Relaxed structures from a DFT study of B on Al's site in YAl3N4 (Cm)

They can include metastable forms and reference structures, such as a clean host or a free molecule. Learned potentials proposed many of the starting structures, and made any amorphous part.

A periodic cell (Al26BN36Y9, charge -2), relaxed in r2SCAN with forces of up to 0.41 eV/Å left:
72
Lattice="0 -9.8123 0 9.1326 0 5.0285 -8.6343 -4.9061 5.0669" pbc="T T T"
N -0.084 -8.13 1.319
N -0.001 -4.82 1.371
N 0.031 -1.685 1.452
Al 1.711 -8.121 1.969
Al 1.766 -4.913 2.034
Al 1.792 -1.583 2.074
Al -1.427 -11.471 2.545
Al -1.424 -8.178 2.531
Al -1.41 -4.87 2.534
Al 5.144 -6.582 3.091
N 4.965 -1.45 3.362
N -1.273 -9.823 3.525
N 5.078 -8.654 3.462
N -1.25 -6.525 3.501
N 4.895 -4.563 3.494
N -1.351 -3.267 3.623
N -4.674 -9.829 3.943
N 1.258 -8.174 3.878
N -4.661 -6.526 3.948
N 1.251 -4.893 3.917
N -4.685 -13.074 3.954
N 7.122 -6.53 3.981
N 1.311 -1.626 3.975
Al -5.643 -11.448 4.411
Al -5.521 -8.172 4.448
Al -5.608 -4.899 4.419
Al 0.394 -9.803 4.468
Al 0.399 -6.547 4.455
Al 0.37 -3.266 4.492
Al 6.485 -1.637 4.541
Al 6.389 -4.776 4.591
Al 6.491 -8.298 4.653
Y 3.329 -8.165 4.772
Y 3.285 -5.043 4.859
Y 3.345 -1.658 4.93
Y -8.583 -11.385 5.081
Y -2.789 -9.865 5.137
Y -8.544 -8.128 5.078
Y -2.748 -6.455 5.08
Y -8.437 -4.928 5.173
Y -2.881 -13.117 5.312
N -6.285 -11.41 6.206
N 3.357 -9.822 6.271
N -2.518 -8.129 6.322
N 3.323 -6.638 6.337
N -6.232 -4.873 6.257
N 3.367 -3.32 6.279
N -2.534 -11.446 6.545
N 0.105 -9.794 6.488
N -5.835 -8.125 6.516
N 0.14 -6.567 6.48
N 0.117 -3.28 6.492
N 5.997 -1.653 6.514
N 6.005 -8.211 6.581
N -2.465 -4.977 6.621
N 6.011 -4.895 6.562
Al 5.004 -9.818 7.117
Al -0.827 -8.164 7.118
Al 5.001 -6.565 7.087
Al 5.007 -3.292 7.134
Al -0.773 -11.448 7.15
Al -0.682 -4.936 7.209
Al 1.891 -9.806 7.392
Al 1.887 -6.582 7.425
Al 1.888 -3.292 7.381
Al -3.955 -8.018 7.481
B -3.245 -5.015 7.866
N 1.917 -11.46 8.328
N 2.02 -8.21 8.443
N 1.952 -4.923 8.35
N -1.293 -8.14 9.02
N -1.206 -4.975 9.093
